Calculated properties

r2SCAN+rVV10 run on tetragonal Mg4Te3Se [P-4m2, tetragonal] finished: relative change in cell parameter a (%) for a relative volume change of 1% = 0.31, per cent change in c-axis length for a unit-cell volume change of 1 per cent = 0.38
r2SCAN meta-GGA run on santarosaite (copper metaborate) finished: relative change in cell parameter a (%) for a relative volume change of 1% = 0.30, per cent change in c-axis length for a unit-cell volume change of 1 per cent = 0.40
r2SCAN meta-GGA run on hexagonal Na6ZnS4 [P63mc, hexagonal] finished: relative change in cell parameter a (%) for a relative volume change of 1% = 0.29, per cent change in c-axis length for a unit-cell volume change of 1 per cent = 0.41
r2SCAN meta-GGA run on hexagonal BaTiO3 [P63/mmc] finished: relative change in cell parameter a (%) for a relative volume change of 1% = 0.35, per cent change in c-axis length for a unit-cell volume change of 1 per cent = 0.30
r2SCAN+rVV10 run on 1T-platinum disulfide finished: relative change in cell parameter a (%) for a relative volume change of 1% = -0.02, per cent change in c-axis length for a unit-cell volume change of 1 per cent = 1.03
r2SCAN+rVV10 run on tetragonal KNiPS4 [P42/mnm, tetragonal] finished: relative change in cell parameter a (%) for a relative volume change of 1% = 0.17, per cent change in c-axis length for a unit-cell volume change of 1 per cent = 0.65
r2SCAN meta-GGA run on trigonal CaMg2As2 [P-3m1, trigonal] finished: relative change in cell parameter a (%) for a relative volume change of 1% = 0.30, per cent change in c-axis length for a unit-cell volume change of 1 per cent = 0.40
r2SCAN meta-GGA run on orthorhombic NbRhSi [Pnma, orthorhombic] finished: relative change in cell parameter a (%) for a relative volume change of 1% = 0.35, relative change in lattice constant b (%) for a volume expansion of 1% = 0.35, per cent change in c-axis length for a unit-cell volume change of 1 per cent = 0.30
r2SCAN+U run on triclinic MgFe(CO3)2 [P-1, triclinic] finished: relative change in cell parameter a (%) for a relative volume change of 1% = 0.21, relative change in lattice constant b (%) for a volume expansion of 1% = 0.25, per cent change in c-axis length for a unit-cell volume change of 1 per cent = 0.46
r2SCAN meta-GGA run on orthorhombic BaHfF6 (barium hexafluorohafnate) [Cmme, orthorhombic] finished: relative change in cell parameter a (%) for a relative volume change of 1% = 0.32, relative change in lattice constant b (%) for a volume expansion of 1% = -0.25, per cent change in c-axis length for a unit-cell volume change of 1 per cent = 0.93
r2SCAN+rVV10 run on Ca2CdAs2 [Cmc21] finished: relative change in cell parameter a (%) for a relative volume change of 1% = 0.16, relative change in lattice constant b (%) for a volume expansion of 1% = 0.20, per cent change in c-axis length for a unit-cell volume change of 1 per cent = 0.64
r2SCAN meta-GGA run on t-aluminum fluoride finished: relative change in cell parameter a (%) for a relative volume change of 1% = 0.33, per cent change in c-axis length for a unit-cell volume change of 1 per cent = 0.34
r2SCAN meta-GGA run on hexagonal Zr6CoAs2 [P-62m, hexagonal] finished: relative change in cell parameter a (%) for a relative volume change of 1% = 0.32, per cent change in c-axis length for a unit-cell volume change of 1 per cent = 0.36
r2SCAN meta-GGA run on orthorhombic Bi2GeO5 [Cmc21, orthorhombic] finished: relative change in cell parameter a (%) for a relative volume change of 1% = 0.21, relative change in lattice constant b (%) for a volume expansion of 1% = 0.35, per cent change in c-axis length for a unit-cell volume change of 1 per cent = 0.44
r2SCAN meta-GGA run on orthorhombic BiInO3 (bismuth indate) [Pnma, orthorhombic] finished: relative change in cell parameter a (%) for a relative volume change of 1% = 0.28, relative change in lattice constant b (%) for a volume expansion of 1% = 0.39, per cent change in c-axis length for a unit-cell volume change of 1 per cent = 0.33
r2SCAN meta-GGA run on hexagonal Ba5Er2Al2ZrO13 [P63/mmc, hexagonal] finished: relative change in cell parameter a (%) for a relative volume change of 1% = 0.35, per cent change in c-axis length for a unit-cell volume change of 1 per cent = 0.30